r2SCAN gives Tl2MnSnCl6 (space group #148) (remark: not the ground state) a direction-averaged hole mass m_h (harmonic mean) of 0.510 mₑ and a largest local spin magnetic moment μ_spin of 4.471 μB.
r2SCAN predicts that S incorporated on the P sublattice (site 3 of 3) in In7NP6 (space group #8) (substitution level 1/12) has a lattice constant a of 7.084 Å, a b of 28.64 Å, a lattice parameter c of 4.104 Å, a doped-site bond distance d_avg, averaged over the 4 nearest neighbours of 2.656 Å and a relative variation of the volume per atom of 0.815 %.
TM gives FeIn2Se4 (space group I-42m) a theoretical electronic band gap of 0.0 eV.
MACE-MPA-0 (machine-learned potential) gives the (010) surface of GaTaO4 (space group Pbcn) (11.6 Å film) an E_surf of 0.9 J/m2.
HSE06 predicts that a neutral Hf vacancy defect in Sc4Hf3ZrN8 (space group #166) (32-atom simulation cell) has a DOS within ~0.4 eV of E_F of 0.139 states/eV per atom.
r2SCAN predicts that neutral H in an interstitial position in FePO4 (space group #2) (36-atom simulation cell) (remark: doubtful) has a total magnetic moment per cell of 0.092 μB and a largest local spin magnetic moment μ_spin of 3.973 μB.
r2SCAN+SOC gives the (111) surface of L12 TaRh3 (13.3 Å thick film) an E_surf of 2.6 J/m2.
r2SCAN+rVV10 gives the (11-20) surface of BaNiF6 (space group #166) (11.0 Å thick film) an E_surf of 0.4 J/m2.
HSE03 predicts that a (101) film of Ta3WRu2 (about 9 Å thick ({310} on the underlying cubic axes), with Co for the outermost Ru) has a theoretical electronic band gap of 0.0 eV.
EAM (force field) predicts that the (100) surface of TaWMo2 (space group #71) (11.1 Å thick film) has an E_surf of 2.6 J/m2.
PBEsol predicts that a neutral Ti vacancy defect in Ti4Nb4Rh (space group #139) (27-atom simulation cell) has a DOS within ~0.4 eV of E_F of 1.293 states/eV per atom.
optPBE-vdW predicts that Mo incorporated on the Zr sublattice in Al4Zr2C5 (space group #166) (substitution level 1/6) has a DOS within ~0.4 eV of E_F of 0.201 states/eV per atom.